At the rSCAN level, BiNi2F9 (P321) shows a magnetic moment of 0.17 μB/atom.

At the r2SCAN+D3(BJ) level, As$_4$Te$_3$S$_3$ (Cm) (+2.4% biaxial strain in the (001) plane) (remark: doubtful) shows an effective mass of electrons of 0.28 m0.

At the LAK level, InAl$_4$As$_4$Sb (I$\bar{4}$m2) shows a volume of 26.1 A^3/atom.

When CdSnP2 (I-42d) is measured, the band gap is 1.16 eV (300 K, reflectance spectra). According to DFT (PBEsol), CdSnP$_2$ chalcopyrite has a calculated VBM–CBM gap of 0.37 eV.